Computed values

near-interface C interstitial in the nitrided SiO2/4H-SiC(11-20) stack, a-SiO2 at 0.9 Å from interface 2, charge state +2: 1 N, charge state -2: 1 H + 1 O + 2 Si / DFT-r2SCAN (remark: one site in one model; shallow levels aren't counted; the defect moves or rebonds away from this site) / most stable defect charge state at the valence-band edge of 4H-SiC: 0.00 e / stable charge q for a Fermi energy at the 4H-SiC conduction-band edge: -1 e